r²SCAN gives tetragonal Sr₂AgZn [P4/mmm, no. 123] an interband ε2 (0.5 eV) of 41, an interband ε2 (0.75 eV) of 31, an interband ε2 (1 eV) of 19, an interband ε2 (1.25 eV) of 8.5, an interband ε2 (1.5 eV) of 5.6 and an interband ε2 (2 eV) of 5.5.